SrPd2As4 (I4/mmm); OFR2; calculated energy band gap 0.00 eV
Bi2Sb4S3Te6 (Cm); PBEsol+D3(BJ); calculated energy band gap 0.28 eV
Y4BiTe3 (I4/mmm); PBEsol; calculated energy band gap 0.00 eV
ordered GaAs0.5Sb0.5 (I-42d); evGW0@r2SCAN; calculated energy band gap 1.27 eV; vs observed: GaAs0.5Sb0.5 (alloy, F-43m): band gap = 0.81 eV
Fe3Ni8(001) (C2/m), 8.6 Å thick; HSE06; calculated energy band gap 0.00 eV
dibarium silicide (Ba2Si) (Pnma); HSE06; calculated energy band gap 0.30 eV
MnNi3Zn2 (P-3m1), (10-10) surface, 7.0 Å film; HSE06; calculated energy band gap 0.00 eV
RbCo3O6, film with its surfaces parallel to the (010) planes, approximately 13 Å thick, indexed in the ordered unit cell, with Rh on the outermost Co sites; HSE12; calculated energy band gap 1.29 eV
K3CrH6 (Fm-3m), (110) surface, 11.9 Å film; HSE06; calculated energy band gap 3.71 eV
LiSrP(11-20) (P6_3/mmc), 6.5 Å thick; r2SCAN; calculated energy band gap 0.89 eV
Ca3Ag6Sn5Si (Fmm2); HSE06; calculated energy band gap 0.00 eV
IrPt3Ni3 (R-3), (0001) surface, 8.6 Å film; LDA; calculated energy band gap 0.00 eV